monoclinic Hf3Cu4Si4 (#12) by HSE06 hybrid DFT -> density of states within about 0.4 eV of the Fermi level 0.305 states/eV per atom
rhombohedral ZnSe (#160) by DFT (PBEsol) -> calculated widest gap near the Fermi level 1.258 eV, calculated gap between filled and empty levels 1.258 eV [experiment: ZnSe (F-43m): band gap 2.7 eV (p-type)]
η-carbide-type Ti3Cu3O, Ag_Cu defect (6-fold site), 1/12 substitution by r2SCAN+rVV10 -> substitution energy 0.70 eV
orthorhombic SrGaSb (#62), (100) facet, 12.1-Å-thick slab by HSE06 hybrid DFT -> calculated band gap 0.00 eV